1. trigonal ordered Sc<sub>0.5</sub>In<sub>0.5</sub>N(11-20) surface (No. 156), 3.5 Å thick film: PBEsol electron affinity χ 3.0 eV